{"compound": "CaCu5-type NdPt5", "method": "r2SCAN", "ρa(300 K) [uOhm cm]": 30, "electrical resistivity along the c axis at room temperature [uOhm cm]": 15}
{"compound": "rock-salt ZrC", "space_group": "Fm-3m", "method": "r²SCAN + spin-orbit coupling", "remark": "The undoped crystal's own electrons and holes change the coefficient by 10 μV/K or more up to 10²¹ per cm³ at 300 K, up to 10²¹ at 600 K and up to 10²¹ at 900 K, and the second set's often at heavier doping and lower temperature too. Those values, of which some even have their sign reversed, hang on the overlap, and on giving electrons and holes the same relaxation time. r2SCAN can close a real gap. HSE06 gives these bands no gap", "undoped Seebeck coefficient at room temperature [μV K⁻¹]": -10, "undoped Seebeck coefficient at 600 K [μV K⁻¹]": -14, "undoped Seebeck coefficient at 900 K [μV K⁻¹]": -15}
{"compound": "CaIn2P2", "space_group": "P6_3/mmc", "method": "r2SCAN", "implicit (volume expansion) part of the temperature derivative of the energy gap at room temperature [meV/K]": -0.10, "lattice expansion contribution to the zero-point renormalization of the band gap [meV]": -17, "implicit (lattice dilation) shift of Eg at room temperature from its static-lattice value [meV]": -36}
{"compound": "Ba2CdAs2", "space_group": "Cmc2_1", "method": "r²SCAN+rVV10 and r²SCAN", "maximum longitudinal piezoelectric stress coefficient [C m⁻²]": 0.51, "piezoelectric coefficient d33 maximized over crystal orientation [pC/N]": 17.7, "highest piezoelectric d constant for shear deformation [pC/N]": 29.0, "hydrostatic piezoelectric strain coefficient (magnitude) [pC/N]": 1.9, "maximum longitudinal piezoelectric voltage coefficient [mV m/N]": 106, "highest thickness coupling coefficient k_t² [%]": 3.1}